First-principles data

Compound	Symmetry	Case	Method	Remark	Highest phonon wavenumber at q = 0 (without LO–TO splitting) [cm⁻¹]
Be4ZrTi	Immm	-1% biaxial strain in the (001) plane	GGA-PBEsol	without LO-TO splitting	633
NbFe2In	Fm-3m, #225	+1% (110) biaxial strain	r²SCAN	without LO-TO splitting	263
Zr2AgAl	P4/mmm, #123	+1.5% strain applied along the [110] axis	HSE	without LO-TO splitting	298
TiPt2Cu	I4/mmm	-	HSE	without LO-TO splitting	243